DFT results

Task: estimate the DFT (PBEsol) result for a neutral vacancy on the Co sublattice (VCo) in B₂CoIr₅Mg₂ [P4/mbm, #127] (40-atom supercell).
Answer: D(E) averaged from about 0.4 eV below to about 0.4 eV above EF 0.626 states/eV per atom, near-EF spin polarization -21.04 %, net μ_spin per cell 7.354 Bohr magnetons and largest local spin magnetic moment μ_spin 1.893 Bohr magnetons

Task: estimate the HSEsol result for the (11-20) surface of GeSi5C2 [P3m1] (8.4 Å film) (remark: doubtful: this k-mesh is coarse for a metal).
Answer: electron affinity 4.49 eV

Task: estimate the DFT (PBEsol) result for a Nb-on-vanadium substitution (Nb_V) (site 3 of 3) in S₈V₅ [C2/m, #12] (1 in every 10 substituted).
Answer: length of lattice vector a 11.15 Å, b-axis lattice constant 6.538 Å, unit-cell edge length c 7.776 Å, average nearest-neighbor distance at the 6-coordinate dopant site 2.445 Å and ΔV_atom/V_atom 1.449 %

Task: estimate the DFT (PBEsol) result for the (11-20) surface of Y2CN2O2 [P-3m1] (3.7 Å film).
Answer: electron affinity 1.72 eV

Q: What does DFT (r2SCAN) give for a neutral Zr-on-Ba antisite defect (ZrBa) in Ba₂LaO₆Zr [C2/m, #12] (30-atom supercell, referenced to the pure elements)?
A: The E_f is -5.40 eV.

Task: estimate the DFT (r2SCAN) result for the (001) InNi₈Sn₂ surface [Immm, #71] (slab thickness = 5.5 Å).
Answer: D(E) averaged from about 0.2 eV below to about 0.2 eV above EF 0.964 states/eV per atom

Q: What does DFT (r2SCAN) give for a neutral vacancy on the As sublattice (VAs) (site 3 of 5) in Al₇As₅InP₃ [Cm, #8] (48-atom supercell)?
A: The net μ_spin per cell is 1 Bohr magnetons and the largest local spin magnetic moment μ_spin is 0.090 Bohr magnetons.

Task: estimate the DFT (PBEsol) result for SrCuBi [P-6m2].
Answer: lowest zone-centre optic mode frequency (negative when imaginary) 60.27 1/cm